First-principles data

[r2SCAN+rVV10] one scandium atom on an unsupported 1T-PtSe2 monolayer with two selenium vacancies, one on each side, at the closest possible distance (remark: not checked against measurements; may not be converged; leaving the opening costs more; a lower state that displaces an atom of the sheet isn't counted): activation energy for penetration of the sheet from its lowest-energy site = 0.53 eV
[r2SCAN+rVV10] single Ta atom on freestanding monolayer 1H-MoSe2 with one Mo and three adjacent Se atoms removed from the upper face (remark: not checked against measurements; leaving the opening costs more): activation energy for penetration of the sheet from its lowest-energy site = 1.28 eV
[HSE06+rVV10 on r2SCAN+rVV10 geometries] single Re atom on freestanding monolayer 1H-WS2 with an O_S substitutional defect in the upper face (remark: not checked against measurements; assumes that the spin changes freely; a lower state that displaces an atom of the sheet isn't counted): activation energy for penetration of the sheet from its lowest-energy site = 3.20 eV
[rev-vdW-DF2 on r2SCAN+rVV10 geometries] one N atom on free-standing monolayer h-BN with a six-atom pore (one ring) whose 6 edge atoms are each terminated by one H (remark: r2SCAN+rVV10 missed the one such barrier measured; the atom probably desorbs more easily than it passes; assumes that the spin changes freely; changing places with one of the sheet's atoms may be far easier; a lower state that displaces an atom of the sheet isn't counted; partly strain, at r2SCAN+rVV10's lattice constant): through-sheet barrier measured from the most strongly bound site = 1.49 eV
[r2SCAN+rVV10] one strontium atom on free-standing monolayer 1H-MoSe2 with one molybdenum vacancy (remark: not checked against measurements; leaving the opening costs more): activation energy for penetration of the sheet from its lowest-energy site = 1.65 eV
[RPBE on r2SCAN+rVV10 geometries] single V atom adsorbed on a free-standing 1H-MoS2 monolayer containing one substitutional Re at one Mo site (remark: not checked against measurements; assumes that the spin changes freely; a lower state that displaces an atom of the sheet isn't counted): activation energy for penetration of the sheet from its lowest-energy site = 2.05 eV
[rev-vdW-DF2 on r2SCAN+rVV10 geometries] one vanadium atom on free-standing monolayer 1H-MoSe2 with one molybdenum vacancy (remark: not checked against measurements; leaving the opening costs more): activation energy for penetration of the sheet from its lowest-energy site = 6.05 eV
[HSE06+rVV10 on r2SCAN+rVV10 geometries] one Sb atom on free-standing pristine monolayer InSe (remark: not checked against measurements; assumes that the spin changes freely): activation energy for penetration of the sheet from its lowest-energy site = 1.20 eV
[HSE06+rVV10 on r2SCAN+rVV10 geometries] single Zn atom on freestanding GaS monolayer with one S vacancy in the top S layer (remark: not checked against measurements; a lower state that displaces an atom of the sheet isn't counted): activation energy for penetration of the sheet from its lowest-energy site = 1.50 eV